{"compound": "MgTa2S6", "space_group": "C2/m", "method": "r2SCAN", "remark": "without LO-TO splitting", "top zone-centre optical mode [cm^-1]": 493}
{"compound": "Hg3Ag", "space_group": "Cmmm", "method": "HISS", "density of states within about 0.2 eV of the Fermi energy [states/eV per atom]": 0.243, "Fermi-surface average of v_F [10⁵ m/s]": 12.92}
{"compound": "GaAl2P2Sb", "space_group": "I-4m2", "system": "-2.4% uniaxial strain along [001]", "method": "r2SCAN", "mean transverse normal strain [%]": 0.788}
{"compound": "HRhSe2", "space_group": "Pmn2_1", "method": "HSE12", "theoretical E_g (direct) [eV]": 1.249}
{"compound": "NbV2C", "space_group": "Cmcm", "method": "r2SCAN+SOC", "enthalpy of formation [eV/atom]": -0.5}
{"compound": "Rb3TlSi2Se6", "space_group": "P1", "method": "r2SCAN", "remark": "doubtful", "reciprocal of the direction-averaged inverse hole effective mass [m₀]": 1.650}
{"compound": "NiCu2", "space_group": "I4/mmm", "system": "-2.4% uniaxial strain along [110]", "method": "AM05", "remark": "without LO-TO splitting", "top zone-centre optical mode [cm^-1]": 262}
{"compound": "Ca3NbO4", "space_group": "P2/c", "system": "on the lattice of Ca3VO4", "method": "PBEsol", "remark": "without LO-TO splitting", "top zone-centre optical mode [cm^-1]": 494}